1. orthorhombic WFe₂B₃ [Cmcm]: SevenNet-l3i5 (machine-learned potential) (remark: without LO-TO splitting) top optical phonon 760 cm-1
2. hexagonal IrPd₃ [P6̄m2], under 2 GPa pressure: optB88-vdW theoretical band gap 0.0 eV
3. trigonal SiGe₃ [P3m1]: DFT-HSE06 theoretical smallest direct gap 0.712 eV
4. trigonal sodium selenite [P321], +2.25% (0001) biaxial strain: DFT-PBEsol theoretical smallest direct gap 4.277 eV
5. monoclinic Cd₃HgTe₄ [Cm], under biaxial strain of -1.5% in the (010) plane, other dimensions fixed: DFT-PBEsol mean distance to the nearest neighbour 2.783 Å, shortest distance from Te to its first shell of neighbours 2.780 Å, longest distance from Te to its first shell of neighbours 2.794 Å
6. trigonal MgZnO₂ [P3m1], ordering with P3m1 symmetry, 17% of pairs unlike: DFT-PBEsol energy relative to the P3m1 order with 33% unlike pairs 2.454 meV/atom
7. rhombohedral Cr₂CN [R3̄m], spin-unpolarized: DFT-r2SCAN density of states within about 0.4 eV of the Fermi level 1.287 states/eV per atom, energy relative to the ferromagnetic start 634.2 meV per Cr atom
8. monoclinic In₄PAs₃ [Pc]: MACE-MPA-0 (machine-learned potential) volume 29 Å³/atom
9. trigonal ScGe₂InTe₅ [P3m1]: rev-vdW-DF2 (remark: doubtful) density of states within about 0.2 eV of the Fermi level 0.152 states/eV per atom
10. Al4Se3S [P3m1]: PBE+D3(BJ) bulk modulus 31 GPa
11. orthorhombic Li₃Ag₃Sn₂ [Pmm2], -1% (001) biaxial strain: DFT-PBEsol lattice constant a 4.649 Å, lattice constant b 5.908 Å, lattice constant c 5.004 Å, density 7.031 g/cm³, mean distance to the nearest neighbour 2.835 Å, shortest distance from Li to its first shell of neighbours 2.818 Å
12. orthorhombic HfZrSnSiO₈ [Pmmm]: AM05 theoretical band gap 1.7 eV
13. rhombohedral Bi₂Sb₂S₃Se₃ [R3m], uniaxial [11̄00] strain of +1.5%: PBE+D3(BJ) lattice constant a 4.056 Å, lattice constant c 55.28 Å, density 6.352 g/cm³, mean distance to the nearest neighbour 2.784 Å, shortest distance from S to its first shell of neighbours 2.680 Å, longest distance from S to its first shell of neighbours 2.744 Å
14. Ta6CN2 [P312]: DFT-r2SCAN energy of formation -0.9 eV/atom
15. potassium nitrate phase IV, under biaxial strain of +3% in the (001) plane, other dimensions fixed: DFT-PBE theoretical band gap 3.0 eV
16. trigonal Ga₃PAs₂ [P3m1], [11̄00]–[0001] shear strain: +2.25%: DFT-PBEsol mean distance to the nearest neighbour 2.395 Å, shortest distance from Ga to its first shell of neighbours 2.355 Å, longest distance from Ga to its first shell of neighbours 2.450 Å